Calculated properties

formula; space group; case; method; volume [Å³/atom]
InAl2N3; P3m1; -; LDA; 11.7
AgGaSSe; Pc; P1 order with 50% unlike pairs; RPBE; 25.6